Crystal  Case  Functional  Remark  net Ni loading per cycle at T = 200 °C [atoms/nm²]  net Si loading per cycle at T = 200 °C [atoms/nm²]  net Ni loading per cycle at T = 300 °C [atoms/nm²]  net Si loading per cycle at T = 300 °C [atoms/nm²]
thermal ALD of NiSi on Ni/Si-terminated NiSi(111) from Ni(Me-amd)2, then Si3H8  doses: 10 Pa for 2 s then 100 Pa for 10 s, with 5 s purges, Me-amd: N,N'-dimethylacetamidinate  a mean-field microkinetic model on rev-vdW-DF2 (worse than guessing on published processes)  this model missed its lab check; growth from the precursor alone may be false; the precursor already loosens a ligand as it lands; the model has no sink for the precursor's carbon, so any that stays limits growth; saturation is unsure, as dense layers rebuild the surface; unlimited, CVD-like growth from an endless supply of gas, off the film's composition, with solid C favoured; not yet steady  1.4  2.8  2.6  5.2